DFT results

InBP2 (space group R3m), +2.4% uniaxial strain along [1-100], other dimensions held by DFT (r2SCAN) => strain energy per atom 4.039 meV atom⁻¹, uniaxial stress σ (positive in tension) 2.821 GPa
orthorhombic BaSi2, (010)-plane biaxial strain: +0.8% by DFT-PBEsol => strain energy per atom 0.692 meV atom⁻¹, mean in-plane stress σ∥ (positive = tensile) 0.491 GPa
Hf2CoN (space group Cmcm), -1.6% uniaxial strain along [010] by PET-MAD-S 1.6 (machine-learned potential) => strain energy per atom 2.921 meV atom⁻¹, uniaxial stress σ (positive in tension) -4.280 GPa
MgZnSSe (space group R3m), -2.4% biaxial strain in the (10-10) plane, other dimensions held by DFT-PBEsol => strain energy per atom 12.98 meV atom⁻¹, mean in-plane stress σ∥ (positive = tensile) -3.686 GPa
Ag2CdS4Si (space group Pmn21), (010)-plane biaxial strain: +1.6% by r²SCAN+D4 => strain energy per atom 2.459 meV atom⁻¹, mean in-plane stress σ∥ (positive = tensile) 1.145 GPa
Ag2GeS3 (space group Cc), (010)-plane biaxial strain: +0.5% by PET-OMAD-S (machine-learned potential) => strain energy per atom 0.280 meV atom⁻¹, mean in-plane stress σ∥ (positive = tensile) 0.414 GPa
Cu7Si (space group Fm-3m), +1% uniaxial strain parallel to [110] by PET-OMAD-S (machine-learned potential) => strain energy per atom 0.428 meV atom⁻¹, uniaxial stress σ (positive in tension) 1.177 GPa
RbK5P2 (space group P3m1), +1.5% biaxial strain in the (0001) plane by DFT (r2SCAN) => strain energy per atom 1.898 meV atom⁻¹, mean in-plane stress σ∥ (positive = tensile) 0.548 GPa